We ran rev-vdW-DF2 on SiCl4 adsorbed on Rh(100) and found that its shortest bond from adsorbate Cl to surface Rh is 2.63 Å and its longest Cl-Si bond length within the adsorbate is 2.06 Å.